Computed values

Q: What does optB88-vdW give for La2Ir3Ga (space group R-3m, rhombohedral)?
A: The D(E) averaged from about 0.4 eV below to about 0.4 eV above E_F is 0.544 states/eV per atom.

Q: What does PET-OMat-S (machine-learned potential) give for As on the Sn site in Pt2Zn3Sn2 (space group P63/mmc, hexagonal) (sublattice concentration 1/12)?
A: The substitution energy E_sub is 0.52 eV.